With DFT-PBEsol, we obtain for a 6-atom Al cluster on bare TiN(100) (lowest form found, unreacted with the surface) (remark: the same calculation in r2SCAN+rVV10 missed its lab check) a per-atom dissociation energy of the supported cluster into isolated adatoms of 0.69 eV, an energy per atom relative to the bulk metal of 0.31 eV, a binding energy per atom relative to free atoms (positive = bound) of 3.50 eV, a fragmentation energy into adsorbed clusters of 4 and 2 atoms of 0.69 eV and a fragmentation energy into adsorbed clusters of 3 and 3 atoms of 1.20 eV. Calculations on a 2-atom Co cluster on Si(111), with one CH3 on each top Si atom (lowest form found, unreacted with the surface) with DFT-PBEsol (remark: the same calculation in r2SCAN+rVV10 missed its lab check; an atom lies within the surface; may include a change of the surface itself; a much lower form may have been missed; the flat form isn't level) yield a per-atom dissociation energy of the supported cluster into isolated adatoms of 0.28 eV and a detachment energy of one atom to an isolated adatom of 0.56 eV.